With PBE, we obtain for NiMnTe2 in P-3m1, trigonal a density of states N(E) averaged over approximately E_F ± 0.2 eV of 0.579 states/eV per atom, a mean magnitude of the group velocity on the Fermi surface of 4.286 10⁵ m/s, a near-E_F spin polarization of 9.59 % and a max. atomic spin moment m_s of 3.330 μ_B.

With PBE, we obtain for an ordered In0.2Al0.8P0.6As0.4(11-20) slab in R3m, rhombohedral (film thickness 8.0 Å) a computed E_g of 1.34 eV.

Calculations on Au4InCuNi6 in Pmm2, orthorhombic with r2SCAN (remark: doubtful: it includes the strain energy of another functional's geometry) yield a mixing energy relative to Ni6CuIn5 and Ni6CuAu5 in the Pmm2 structure of -21.68 meV/atom.

Calculations on a chromium-on-tungsten substitution (3-fold site) in AlW3C2 in P6_3/mmc, hexagonal (5.56% Cr doping) with PBEsol yield a density of states N(E) averaged over approximately E_F ± 0.4 eV of 0.614 states/eV per atom.

With PBEsol, we obtain for the (10-10) surface of TiS in P63/mmc (5.6 Å film) a work function of 3.94 eV.

Calculations on a sheet of ordered CrI1.5Br1.5 with r2SCAN yield a net magnetization of 0.75 Bohr magnetons per atom.

With LDA, we obtain for a sheet of PtHfSSe3 in Pm, monoclinic (2 ML) (remark: doubtful) a CBM depth below vacuum of 5.04 eV.

With r2SCAN, we obtain for V substituting for Si (site 2 of 2) in ZrSiC2 in P3m1 (1 in 8) a lattice parameter along the a axis of 3.337 Å, a c-axis length of 11.10 Å, a mean dopant-site bond length (CN = 4) of 2.002 Å and an atomic volume change ΔΩ/Ω_0 of 0.202 %.